Simulation summary

We ran r2SCAN+SOC on TaHTe2 (No. 160) and found that its spin splitting of the valence band is 12 meV and its spin splitting of the conduction band is 110 meV.

We ran r2SCAN+SOC on SnHgBrCl (No. 6) and found that its spin splitting of the valence band is 58 meV and its spin splitting of the conduction band is 62 meV.

We ran r2SCAN+SOC on C6H18N2O10Te2V2 (No. 14) and found that its spin splitting of the valence band is 0.00 meV, its valence-band spin-splitting coefficient α is 0.00 eV Å, its spin splitting of the conduction band is 0.00 meV and its coefficient α of the linear-in-k spin splitting in the conduction band is 0.00 eV Å.

When C6H4N8O3 (No. 15) is calculated with r2SCAN+SOC, the spin splitting of the valence band is 0.00 meV, the valence-band spin-splitting coefficient α is 0.00 eV Å, the spin splitting of the conduction band is 0.00 meV and the coefficient α of the linear-in-k spin splitting in the conduction band is 0.00 eV Å.

When OsRb2O2F4 (No. 12) is calculated with r2SCAN+SOC, the spin splitting of the valence band is 0.00 meV, the valence-band spin-splitting coefficient α is 0.00 eV Å, the spin splitting of the conduction band is 0.00 meV and the coefficient α of the linear-in-k spin splitting in the conduction band is 0.00 eV Å.

When ZnCdNa4Si4O12 (No. 5) is calculated with r2SCAN+SOC, the spin splitting of the valence band is 3 meV, the valence-band spin-splitting coefficient α is 0.05 eV Å and the spin splitting of the conduction band is 0.00 meV.

When RhNaSi2O6 (No. 15) is calculated with r2SCAN+SOC, the spin splitting of the valence band is 0.00 meV, the valence-band spin-splitting coefficient α is 0.00 eV Å, the spin splitting of the conduction band is 0.00 meV and the coefficient α of the linear-in-k spin splitting in the conduction band is 0.00 eV Å.

When ThSrLi2Cl8 (No. 10) is calculated with r2SCAN+SOC, the spin splitting of the valence band is 0.00 meV, the valence-band spin-splitting coefficient α is 0.00 eV Å, the spin splitting of the conduction band is 0.00 meV and the coefficient α of the linear-in-k spin splitting in the conduction band is 0.00 eV Å.

We ran r2SCAN+SOC on Ca4Li2Si4O13 (No. 2) and found that its spin splitting of the valence band is 0.00 meV, its valence-band spin-splitting coefficient α is 0.00 eV Å, its spin splitting of the conduction band is 0.00 meV and its coefficient α of the linear-in-k spin splitting in the conduction band is 0.00 eV Å.

We ran r2SCAN+SOC on C13H22O5 (No. 2) and found that its spin splitting of the valence band is 0.00 meV, its valence-band spin-splitting coefficient α is 0.00 eV Å, its spin splitting of the conduction band is 0.00 meV and its coefficient α of the linear-in-k spin splitting in the conduction band is 0.00 eV Å.

We ran r2SCAN+SOC on Zn2BrCl3 (No. 25) and found that its spin splitting of the valence band is 1 meV, its spin splitting of the conduction band is 0.00 meV and its coefficient α of the linear-in-k spin splitting in the conduction band is 0.06 eV Å.

We ran r2SCAN+SOC on HfSc3Ag3Se8 (No. 166) and found that its spin splitting of the valence band is 0.00 meV, its valence-band spin-splitting coefficient α is 0.00 eV Å, its spin splitting of the conduction band is 0.00 meV and its coefficient α of the linear-in-k spin splitting in the conduction band is 0.00 eV Å.

We ran r2SCAN+SOC on Sn2CaSrS4 (No. 10) and found that its spin splitting of the valence band is 0.00 meV, its valence-band spin-splitting coefficient α is 0.00 eV Å, its spin splitting of the conduction band is 0.00 meV and its coefficient α of the linear-in-k spin splitting in the conduction band is 0.00 eV Å.

We ran r2SCAN+SOC on Bi14O24Se (No. 1) and found that its spin splitting of the valence band is 49 meV, its spin splitting of the conduction band is 3 meV and its coefficient α of the linear-in-k spin splitting in the conduction band is 0.12 eV Å.

When ZrTaP3O12 (No. 161) is calculated with r2SCAN+SOC, the spin splitting of the valence band is 0.00 meV and the spin splitting of the conduction band is 0.00 meV.

When In2TeSe4 (No. 87) is calculated with r2SCAN+SOC, the spin splitting of the valence band is 0.00 meV, the valence-band spin-splitting coefficient α is 0.00 eV Å, the spin splitting of the conduction band is 0.00 meV and the coefficient α of the linear-in-k spin splitting in the conduction band is 0.00 eV Å.